| formula | symmetry | system | functional | average DOS within approximately ±0.4 eV of the Fermi level [states/eV per atom] |
|---|---|---|---|---|
| Fe6C3N2 | #166 | pressurized to 2 GPa | r²SCAN+rVV10 | 0.768 |